{"formula": "Al1 B2 Ca2 Rh5", "sg": "P4/mbm, tetragonal", "xc": "DFT-r2SCAN", "unscreened Drude plasma frequency ħω_p [eV]": 3.73, "minimum principal-axis bare plasma energy ħω_p,min [eV]": 3.44, "energy of the lowest plasmon mode [eV]": 13.18, "solar absorptance αs (opaque) [%]": 46, "visible transmittance T_vis at a film thickness of 10 nm [%]": 32, "width of the hyperbolic frequency range [eV]": 0.00}
{"formula": "Ca3 O6 Rh1 Y1", "sg": "R-3c, rhombohedral", "xc": "DFT-r2SCAN", "ratio of bulk modulus to shear modulus": 2.20, "vl [km s⁻¹]": 6.48, "transverse sound velocity [km s⁻¹]": 3.45, "average sound velocity [km s⁻¹]": 3.85, "ΘD [K]": 492, "κL,min [W/m·K]": 1.4}